1. TiMn$_7$In intermetallic (Imm2): r2SCAN (remark: doubtful: it includes the strain energy of another functional's geometry) ΔE$_f$ 0.21 eV atom⁻¹
2. ZrCuAl$_2$ intermetallic (C2/m), neutral point defect Cu$_\text{Al}$, 36-atom simulation cell: HSE06 mean density of states in a window of roughly ±0.4 eV centred on E$_F$ 0.301 states/eV per atom